DFT results

Within DFT (PBEsol), ScMnGe (P4/nmm, tetragonal) is found to have a Poisson's ratio (Voigt–Reuss–Hill average) of 0.265, a longitudinal wave velocity of the polycrystalline aggregate of 5.871 km/s, a speed of sound (shear waves, polycrystal) of 3.320 km/s and a Debye temperature ΘD from the average sound velocity of 435.8 K.